Q: What does rev-vdW-DF2//r²SCAN+rVV10 give for the reaction O-Sc(C5H5)2* + H2O → O-Sc(C5H5)(OH)* + CpH (co-reactant's ligand exchange; following O-H* + ScCp3 → O-Sc(C5H5)2* + CpH; the grafted Sc is bonded to one O and one OH of the surface) on (101)-oriented alpha-cristobalite SiO2 with a silanol number of 4.9 OH/nm2 (all single silanols) (computational cell spanning 1.63 nm^2) (remark: r2SCAN+rVV10 missed its lab check on barriers)?
A: The activation barrier (from the adsorbed state) is 0.89 eV, the transition-state energy (relative to the separated reactants) is -0.12 eV and the reverse barrier (from the adsorbed products) is 0.39 eV.